Simulation summary

ErPt (Pnma, no. 62), (211) surface | DFT-r2SCAN | work function 3.4 eV